Computed values

When cubic perovskite TiMgO3 is calculated with SevenNet-l3i5+D3(BJ) (machine-learned potential), the lowest zone-center optical phonon frequency (negative if imaginary) is -281.7 1/cm.

When InGaSe2 (P-6m2) is calculated with PBE+D4, the lowest zone-center optical phonon frequency (negative if imaginary) is 32.73 1/cm.

We ran SevenNet-0 (machine-learned potential) on Sn3Si2GeSe12 (P1) and found that its lowest zone-center optical phonon frequency (negative if imaginary) is 19.37 1/cm.

We ran MACE-MPA-0 (machine-learned potential) on Ru2Co2PtSi10 (R3m) and found that its lowest zone-center optical phonon frequency (negative if imaginary) is 38.20 1/cm.

We ran PET-OMat-S (machine-learned potential) on orthorhombic CuRh3 (Pmmm, no. 47) and found that its lowest zone-center optical phonon frequency (negative if imaginary) is 124.0 1/cm.

When tetragonal Sn2CGe (P-4m2, no. 115) is calculated with DFT-PBEsol, the lowest zone-center optical phonon frequency (negative if imaginary) is 68.15 1/cm.

We ran DFT (r2SCAN) on a 2D slab of PtSe2 (in-plane uniaxial ε = +1%, ⊥ shortest lattice translation, other dimensions kept constant) and found that its lowest zone-center optical phonon frequency (negative if imaginary) is 176.6 1/cm.

We ran DFT-PBE on ZrRu3C (Pm-3m) (at 2 GPa) and found that its lowest zone-center optical phonon frequency (negative if imaginary) is 156.1 1/cm.

We ran PET-OMat-S (machine-learned potential) on orthorhombic CuRu (Cmmm, no. 65) and found that its lowest zone-center optical phonon frequency (negative if imaginary) is -90.61 1/cm.

We ran PET-OMAD-S (machine-learned potential) on wurtzite InSb and found that its lowest zone-center optical phonon frequency (negative if imaginary) is 33.65 1/cm.

We ran DFT-PBEsol on tetragonal PtK2H4 (I4/mmm, no. 139) (-2.4% uniaxial deformation along [100]) and found that its lowest zone-center optical phonon frequency (negative if imaginary) is 93.57 1/cm, its average electronic part of the relative permittivity is 2.980 and its zero-frequency electronic refractive index (directional average) is 1.726.

When a 2D slab of Bi2S3 is calculated with DFT-PBE, the lowest zone-center optical phonon frequency (negative if imaginary) is 42.95 1/cm.

We ran DFT-PBE on cubic TlAgHfMg (F-43m, no. 216) and found that its lowest zone-center optical phonon frequency (negative if imaginary) is 87.19 1/cm.

We ran DFT (r2SCAN) on trigonal Te (P3_221, no. 154) and found that its lowest zone-center optical phonon frequency (negative if imaginary) is 82.25 1/cm.

When trigonal ordered CdSe0.5Te0.5 (P3m1, no. 156) ((0001)-plane biaxial strain: +0.8%) is calculated with bond-order (force field), the lowest zone-center optical phonon frequency (negative if imaginary) is 56.24 1/cm.

We ran SevenNet-l3i5 (machine-learned potential) on orthorhombic RbTeSeO6 (Imma, no. 74) and found that its lowest zone-center optical phonon frequency (negative if imaginary) is 58.22 1/cm.

Measurements on GaN (P63mc) find an electronic permittivity of 5.35 and a refractive index of 2.33 (hexagonal, at 1240 nm, at 1 eV). We ran DFT (LDA) on GaN and found that its lowest zone-center optical phonon frequency (negative if imaginary) is 139.8 1/cm, its average electronic part of the relative permittivity is 5.686 and its zero-frequency electronic refractive index (directional average) is 2.385.

Experimentally, unstrained HfO2 (phase not stated) has an electronic permittivity of 4 (refractive index squared). We ran DFT-PBE on anatase HfO2 (I4_1/amd, no. 141) (-3% biaxial strain parallel to (001), zero out-of-plane strain) and found that its lowest zone-center optical phonon frequency (negative if imaginary) is 78.12 1/cm and its average electronic part of the relative permittivity is 4.069.

We ran MACE-MPA-0 (machine-learned potential) on tetragonal NbSrO2S (P4/mmm, no. 123) and found that its lowest zone-center optical phonon frequency (negative if imaginary) is -135.5 1/cm.

We ran SevenNet-l3i5+D3(BJ) (machine-learned potential) on LiAu2SbI6 (P4/m) (remark: doubtful: it relaxed to a cell whose proportions differ from the given one's by over 8%) and found that its lowest zone-center optical phonon frequency (negative if imaginary) is -60.31 1/cm.

When hexagonal NbP (P-6m2, no. 187) ((10-10)-plane biaxial strain: -0.75%) is calculated with DFT (r2SCAN), the lowest zone-center optical phonon frequency (negative if imaginary) is 323.0 1/cm.

We ran PBEsol+D3(BJ) on MgHgZn2O4 (P3m1) and found that its lowest zone-center optical phonon frequency (negative if imaginary) is 25.85 1/cm.

We ran PET-OMat-S (machine-learned potential) on MgRuP2 (R3m) and found that its lowest zone-center optical phonon frequency (negative if imaginary) is 63.94 1/cm.

We ran DFT-PBEsol on tetragonal Sr2SbH (P4/mmm, no. 123) (cell parameters taken from Sr2SbF) and found that its lowest zone-center optical phonon frequency (negative if imaginary) is 43.75 1/cm.